DFT results

Na2HfI6 (I4/m) by r2SCAN+rVV10 → cell volume per atom 39.9 Å3/atom
CsTl2BiBr6 (P2_1) by r2SCAN+rVV10 → cell volume per atom 37.3 Å3/atom
NaZnGe (P6_3/mmc) by DFT-PBE → cell volume per atom 20.1 Å3/atom
Na5VO4(SO4) (P2_1) by DFT-r2SCAN → cell volume per atom 14.7 Å3/atom